| compound | system | method | remark | result |
|---|---|---|---|---|
| amorphous In-Ga-Zn oxide (In:Ga:Zn = 4:1:1) | Ga atom (with a share of the trapped electrons; neighbours O at 1.83, 1.87 and 1.93 Å; nearest metal Zn at 2.74 Å; 1.57 Å from the defect) at an O vacancy (charge 0; the missing O was bonded to 1 In, 1 Ga and 2 Zn; nearest metals Ga at 1.6 Å, In at 1.7 Å, Zn at 2.4 Å, Zn at 2.5 Å and Zn at 3.5 Å) | LAK on r2SCAN geometries | such values missed their lab check; a learned potential made the glass; the sign means little, as η is near 1 | ⁷¹Ga quadrupolar coupling constant C_Q -17.0 MHz; electric-field-gradient (EFG) asymmetry η 0.95 |
| amorphous InGaZnO4 | Ga atom (neighbours O at 1.79, 1.89 and 1.96 Å; H at 1.61 Å; nearest metal Zn at 2.68 Å; 1.61 Å from the defect) at interstitial H (charge -1; as H on metal; nearest metals Ga at 1.6 Å, Zn at 1.7 Å, In at 2.9 Å, Zn at 3.0 Å and Zn at 3.5 Å) | HSE06 on r2SCAN geometries | such values missed their lab check; a learned potential made the glass; usually not the lowest form at this charge; includes a lasting rearrangement of the glass; the sign means little, as η is near 1 | ⁷¹Ga quadrupolar coupling constant C_Q 27.0 MHz; electric-field-gradient (EFG) asymmetry η 0.89 |
| non-crystalline In–Ga–Zn oxide with [In]:[Ga]:[Zn] = 1:3:2 | Ga atom (bonded to 4 O; 3.05 Å from the defect) at an O vacancy (charge 0; the missing O was bonded to 1 Ga and 3 Zn; nearest metals Zn at 1.4 Å, Ga at 1.6 Å, Zn at 2.0 Å, Zn at 2.0 Å and Ga at 3.1 Å) | r2SCAN meta-GGA | such values missed their lab check; a learned potential made the glass | ⁷¹Ga quadrupolar coupling constant C_Q 14.3 MHz; electric-field-gradient (EFG) asymmetry η 0.65 |
| non-crystalline In–Ga–Zn oxide with [In]:[Ga]:[Zn] = 1:2:1 | Ga atom (bonded to 5 O; 2.89 Å from the defect) at interstitial H (charge +1; as a hydroxyl; nearest metals Ga at 2.5 Å, Ga at 2.5 Å, In at 2.6 Å, Ga at 2.9 Å and Ga at 3.3 Å) | r2SCAN meta-GGA | such values missed their lab check; a learned potential made the glass | ⁷¹Ga quadrupolar coupling constant C_Q -32.8 MHz; electric-field-gradient (EFG) asymmetry η 0.46 |
| glassy Ga2O3 | Ga atom (bonded to 4 O at 1.83 to 1.87 Å) (the 2nd highest in coupling of 3 such), pristine structure from quench run 4 | r2SCAN with semicore states | such values missed their lab check; a learned potential made the glass | ⁷¹Ga quadrupolar coupling constant C_Q 15.1 MHz |
| non-crystalline In–Ga–Zn oxide with [In]:[Ga]:[Zn] = 1:4:1 | Ga atom (bonded to 5 O; 3.64 Å from the defect) at interstitial H (charge -1; as H on metal; nearest metals Zn at 1.6 Å, Ga at 1.8 Å, Ga at 2.7 Å, Ga at 3.4 Å and Ga at 3.4 Å) | r2SCAN meta-GGA | such values missed their lab check; a learned potential made the glass; usually not the lowest form at this charge | ⁷¹Ga quadrupolar coupling constant C_Q 15.4 MHz; electric-field-gradient (EFG) asymmetry η 0.48 |